Calculated properties

Mg4SnSiO8 in F-43m; DFT-HSE06 (remark: doubtful); directionally averaged hole effective mass (harmonic mean) 1.038 m0
VRh$_{3}$Ga$_{2}$ in P4/mmm, No. 123; mBEEF; density of states N(E) averaged over approximately E$_{F}$ ± 0.2 eV 0.462 states/eV per atom
Ag$_{2}$SnPbBr$_{6}$ in Cm, No. 8, (001) in-plane biaxial strain of +1%; DFT-r2SCAN (remark: without LO-TO splitting); top zone-centre optical mode 156 1/cm
Ta$_{3}$V$_{2}$N$_{5}$ in P$\bar{6}$m2, No. 187; DFT-PBEsol; E$_{f}$ -1.29 eV per atom